First-principles data

[DFT-LDA] InAlS₃ [Pm-3m, cubic] (remark: doubtful): mean density of states in a window of roughly ±0.2 eV centred on EF = 0.973 states/eV per atom